First-principles data

| compound | symmetry | method | result |
|---|---|---|---|
| La2Ir2In | Immm | DFT-r2SCAN | wavelength of the reflectance dip 530 nm; reflectance R(λ_dip) 44 % |
| La2Mn2O7 | Fd-3m | r²SCAN+U | net magnetization 0.55 μ_B/atom |